Formula, Space group, System, Method, Length of the most stretched Ta–N bond at 12.5% tensile strain [Å], Length of the most stretched Ta–N bond at 15% tensile strain [Å], Length of the most stretched Ta–N bond at 17.5% tensile strain [Å], Length of the most stretched Ta–N bond at 20% tensile strain [Å], Length of the most stretched Ta–N bond at 22.5% tensile strain [Å], Length of the most stretched Ta–N bond at 25% tensile strain [Å]
tantalum mononitride, P6̄m2, "WC-type, [21̄1̄0] tension under a constant hydrostatic tensile stress of 2 GPa, other stress components relaxed, stress and strain relative to the hydrostatic state", DFT-r2SCAN, 2.330, 2.352, 2.373, 2.395, 2.417, 2.435